Simulation summary

According to PBEsol, Pb4CdSTe4 (R-3m) has a mean atomic volume of 30 Å³/atom.
According to HSE06, AgAuIn2O4 (P2/m) has a mean atomic volume of 15 Å³/atom.
At the r2SCAN+rVV10 level, CrCuMn2O4F4 (Immm) shows a mean atomic volume of 11 Å³/atom.
At the HISS level, Y5ScAsS5 (P1) shows a mean atomic volume of 21 Å³/atom.
According to r2SCAN+rVV10, V8Mo3WNi4 (I4/mmm) has a mean atomic volume of 13 Å³/atom.
According to PBEsol, Ta2W4Ga7B (C2) has a mean atomic volume of 15 Å³/atom.
According to rVV10, Sc2Se3 (R-3m) has a mean atomic volume of 25 Å³/atom.
At the MACE-MPA-0 (machine-learned potential) level, Zr4SeS3 (I4mm) shows a mean atomic volume of 19 Å³/atom.
According to SevenNet-l3i5 (machine-learned potential), IrPt7Ni2 (Cm) has a mean atomic volume of 15 Å³/atom.
According to PBEsol, V5W3Pd4 (I4mm) has a mean atomic volume of 14 Å³/atom.
At the SevenNet-l3i5 (machine-learned potential) level, CoNiSi4 (Pmmn) shows a mean atomic volume of 13 Å³/atom.
At the SevenNet-l3i5 (machine-learned potential) level, BaAgBiSe3 (P2_1/m) shows a mean atomic volume of 30 Å³/atom.
According to r²SCAN, Sr2P (Fd-3m) has a mean atomic volume of 42 Å³/atom.
According to MACE-MPA-0 (machine-learned potential), Sc3NiIn2 (P4/mmm) has a mean atomic volume of 20 Å³/atom.
At the r²SCAN level, SrSc2O4 (Cmcm) shows a mean atomic volume of 13 Å³/atom.
At the SevenNet-l3i5 (machine-learned potential) level, Ag3Pd3Cd2 (Fmmm) shows a mean atomic volume of 17 Å³/atom.